Simulation summary

Q: What does PBE+D3(BJ) give for a sheet of skippenite (Bi2Se2Te) (R-3m) (1 layer)?
A: The average nearest-neighbor distance ⟨d_NN⟩ is 2.943 angstrom, the distance between the outermost atomic planes is 7.321 angstrom and the unit-cell parameter a is 4.204 angstrom.